Computed values

compound & space group & case & theory & mean tensile surface stress (τ$_{11}$ + τ$_{22}$)/2 [N/m] \\
\hline
Sm$_{3}$Tl$_{5}$ (110) & No. 63 & Tl-terminated, with Tl and 2 Sm beneath & DFT (r2SCAN) & 0.5 \\
YMg$_{4}$Cu (010) & No. 65 & terminated by 2 Mg, with 3 Mg beneath & DFT (r2SCAN) & 0.8 \\
CaPt2Al2 & I4/mmm & (103) surface, ending in Al over Pt & DFT (r2SCAN) & 0.9 \\
Ca$_{4}$Mg$_{3}$Ag (100) & No. 123 & terminated by half a layer of Ca, with Mg$_{3}$Ag beneath & DFT (r2SCAN) & 0.6 \\
Ca$_{2}$Fe$_{2}$Ge$_{2}$C (20$\bar{1}$) & No. 12 & Ge-terminated, with Fe beneath & DFT (r2SCAN) & 0.4 \\
CrSnO$_{4}$ (11$\bar{1}$) & No. 14 & O-terminated, with O and Cr$_{2}$Sn$_{2}$O$_{4}$ beneath & DFT (r2SCAN) & 1.5 \\
La$_{4}$Bi$_{3}$ (110) & No. 220 & terminated by half a layer of La, with Bi beneath & r2SCAN+rVV10 & 0.4 \\
Sr$_{5}$Sn$_{3}$ (001) & No. 140 & terminated by half a layer of Sn, with 2 Sr beneath & DFT (r2SCAN) & -0.7 \\
Mg$_{2}$AuAl (10$\bar{1}$0) & No. 194 & terminated by half a layer of Al, with Mg$_{2}$Au beneath & DFT (r2SCAN) & 1.7 \\
CsCl-type lead monoselenide (110) & - & PbSe-terminated, with PbSe beneath & r2SCAN+rVV10 & 0.5 \\
Ca$_{5}$AuZn$_{2}$ (001) & No. 140 & terminated by half a layer of Au, with 2 Ca beneath & DFT (r2SCAN) & -1.3 \\
GaLaSrS₄ & #11 & (010)-oriented surface, S-terminated, with SrLaGaS₂ beneath & r2SCAN+rVV10 & -0.3 \\